a Ge vacancy near the interface of pseudomorphic Ge on Si(001), 3.6 Å into the Ge from interface 1, at a site bonded to 4 Ge
functional: HISS
remark: one site in one model; the same calculation in HSE06 missed its lab check
Fermi energy relative to the Ge VBM at which charge states 0 and -1 are equally stable: 0.21 eV
Fermi energy relative to the Ge VBM at which charge states -1 and -2 are equally stable: 0.49 eV

amorphous indium gallium oxide with an atomic In:Ga ratio of 1:5, O atom (bonded to 1 In and 2 Ga; 2.48 Å from the defect) at an O vacancy holding one H (charge -1; as H on metal; the missing O was bonded to 1 In and 2 Ga; nearest metals Ga at 1.4 Å, Ga at 1.6 Å, In at 2.4 Å, Ga at 2.9 Å and Ga at 3.4 Å)
functional: HSE06 on r2SCAN geometries
remark: such values missed their lab check; a learned potential made the glass; metals trap two of the electrons, and in HSE06 such forms are almost never as stable as charge +1
electric quadrupole coupling constant C_Q of the O-17 nucleus: 4.98 MHz

gaseous InH3(CO), name: carbonyltrihydridoindium
functional: binary-encounter-Bethe (BEB) theory on Hartree-Fock orbitals with an ωB97M-V threshold
remark: this method missed its lab check
total electron-impact ionization cross section at the peak: 7.96 Å²

aqueous cleavage of the Si-O bond of Si-OH at a corner of the cube Si8O12, whose other corners bear H (a cluster model of SiO2) by acid hydrolysis with H3O⁺, 3 further explicit waters, etchant at 1 mol/L, associative path
functional: ωB97M-V/C-PCM//B3LYP-D4
remark: this method missed its lab check; the change with temperature is unreliable; probably too high, as the hydronium must stay beside the bond
log10 of the pseudo-first-order Eyring rate constant per bond in s⁻¹ at 80 °C and 1 mol/L etchant: -2.5
log10 of the pseudo-first-order Eyring rate constant per bond in s⁻¹ at 160 °C and 1 mol/L etchant: -1.5

aqueous conversion of [Fe(C4H14N3)(OH)(H2O)3]³⁺ (octahedral, sextet, ligand bound by 2 amine N, protonated at amine N) to [Fe(C4H15N3)(OH)2(H2O)3]³⁺ (octahedral, sextet, ligand bound by 1 amine N, protonated at amine N ×2), balanced by liquid water; ligand, in any protonation state: diethylenetriamine
functional: ωB97M-V/SMD//B3LYP-D4 with 12 explicit outer waters and a learned potential's vibrations
remark: not checked against measurements; unsure by about 10 kJ/mol
Gibbs energy change under standard-state conditions at 25 °C: 23.0 kJ/mol

reaction Si2Cl6* → SiCl2SiCl3* + Cl* on Si-terminated CoSi2(111) precovered with 2.7 Me-amd per nm², 1.49 nm² cell, Me-amd: N,N'-dimethylacetamidinate
functional: harmonic transition-state theory on RPBE//rev-vdW-DF2
remark: the layer has a lower arrangement that the search missed; the barrier may be too low, as DFT didn't follow the whole path; may be too fast, as any rise to the separated fragments isn't counted
log10(sr) at 300 °C, with sr the reactive sticking coefficient without blocking by the layer: -13.6

the reaction Pt(PF3)2* → Pt(PF3)* + PF3* on Pt(111)
functional: optB88-vdW//rev-vdW-DF2
remark: this method puts whole depositions too far uphill
ΔE_rxn (species adsorbed separately): -0.05 eV

HfO2 with the monoclinic P21/c structure, Ba acceptors on 6.25% of the cation sublattice, O-site vacancies (3.12%) providing charge compensation, clamped to the polar phase's (111) plane at -2% biaxial strain, in its own lowest orientation, one quasi-random Hf30Ba2O62 cell
functional: r²SCAN
remark: not checked against measurements; the monoclinic phase is strongly distorted
calculated Eg (counting any defect levels): 4.43 eV

the reaction CH3CH2OH* → CH3CH2O* + H* on Mo(110) precovered with 5.3 I per nm², 1.12 nm² cell
functional: optB88-vdW//rev-vdW-DF2
remark: the same calculation in rev-vdW-DF2 missed its lab check on clean surfaces' barriers; the layer rearranges into a higher form than its reference, and a lower one may exist
ETS − EIS, with the adsorbed reactant as initial state: 0.53 eV
reverse Ea relative to isolated adsorbed products: 1.54 eV
change in transition-state energy from the clean surface, with both energies relative to the gas: 0.38 eV

the aqueous cleavage of the Si-H bond of Si(SiH3)F2-H (a cluster model of silicon) by acid hydrolysis with H3O⁺, 3 further explicit waters, etchant at 1 mol/L, associative path
functional: PBE0-D3(BJ)/SMD//B3LYP-D4
remark: this method missed its lab check; in ωB97M-V/SMD it lies below a neighboring minimum, so is no barrier from that side; probably too high, as the hydronium must stay beside the bond
Gibbs free energy of the second transition state (H transfer) relative to the separated reactants at 25 °C: 62.5 kJ/mol

acid-assisted Si–F hydrolysis of Si(OH)3-F in water (acid: H3O⁺), 2 further explicit waters, etchant at 1 mol/L, associative path
functional: ωB97M-V/SMD//B3LYP-D4
remark: this method missed its lab check; probably too high, as the hydronium must stay beside the bond
maximum Gibbs energy rise from the reactants or any minimum to a later transition state at 25 °C: 87.7 kJ/mol
log10 of the pseudo-first-order Eyring rate constant per bond in s⁻¹ at 25 °C and 1 mol/L etchant: -2.6
log k2 (Eyring, per bond, k2 in M⁻¹ s⁻¹, 25 °C, infinite dilution): -2.6

ditantalum nitride in P-31m, no. 162, Mg diffusion by exchange with a vacancy, on Ta's site, paired with a vacancy of Ta
functional: r²SCAN
remark: not checked against measurements; activation energies built on it missed their lab check
migration barrier within the (001) plane: 3.81 eV
upper limit on the migration energy for diffusion in all three dimensions: 4.34 eV
E_saddle,max (solute hops) − E_min (solute–vacancy pair): 1.76 eV

GaAs(110), with one OH on each top Ga and one H on each top As, surface O atom (bonded to H and Ga, and to In of the adsorbate; level with the adsorbate-free surface's top heavy atom) beside the adsorbed product of the step O-H* + InMe3 → O-InMe2* + CH4, coverage 0.74 per nm²
functional: r2SCAN on r2SCAN+rVV10 geometries
remark: the surface is metastable, as it has a lower form; the product may have lower forms
ground-state QTAIM charge of O: -1.35 e
Bader charge of O with the core hole (hole charge included): -0.85 e

(101) surface of α-cristobalite SiO2 with a single-silanol density of 4.9 nm⁻², intact adsorbed TaI5, coverage 0.61 per nm²
functional: r2SCAN on r2SCAN+rVV10 geometries
adsorbate-induced vacuum level shift relative to the adsorbate-free surface: -0.06 eV

antipolar orthorhombic (Pbca) Hf0.5Zr0.5O2 with Ba on 3.12% of the cation sites and compensating vacancies on 1.56% of the O sites, clamped to the polar phase's (111) plane at -1% biaxial strain, in its own lowest orientation, one quasi-random Zr16Hf15BaO63 cell
functional: r2SCAN+rVV10
remark: not checked against measurements
energy referenced to the polar Pca21 film: -22.7 meV per formula unit

gallium phosphide, Os incorporated on the Ga sublattice (OsGa), net spin 2 μB at charge -1 and 3 μB at charge -2
functional: DD-r2SCAN
remark: the spin is unsure
mass-weighted displacement ΔQ between charge states -1 and -2: 1.81 amu^½ Å
largest atomic displacement between the -1 and -2 charge states: 0.09 Å